Calculated properties

Task: estimate the RPBE result for a thin film exposing the (010) face of FeCoB2 (film thickness ~8 Å, plane indexed on the ordered lattice).
Answer: magnetic moment 0.42 μB/atom

Task: estimate the DFT-PBEsol result for a thin film exposing the (100) face of PdNi5 (film thickness ~8 Å, {110}-oriented with respect to the parent cubic axes, Mn in place of the outermost Ni).
Answer: magnetic moment 1.72 μB/atom

Task: estimate the DFT-PBEsol result for MnNiTiO4 in Imma, orthorhombic (remark: not the ground state).
Answer: magnetic moment 0.96 μB/atom

Task: estimate the DFT-r2SCAN result for a thin film exposing the (100) face of CoAl (thickness t ≈ 8 Å (ordered-cell indices), Ge substitution at the outermost Al sites).
Answer: magnetic moment 0.72 μB/atom

Q: What does r²SCAN+rVV10 give for RbNiCl3 in P63/mmc?
A: The magnetic moment is 0.40 μB/atom.

Task: estimate the DFT-PBE result for a (110) film of CoFe (about 10 Å thick).
Answer: magnetic moment 2.23 μB/atom

Task: estimate the DFT-r2SCAN result for a (110) film of CdO (about 9 Å thick, with Ni for the outermost Cd).
Answer: magnetic moment 0.40 μB/atom

Task: estimate the DFT-PBEsol result for CoNi3B2 in Fmm2, orthorhombic.
Answer: magnetic moment 0.15 μB/atom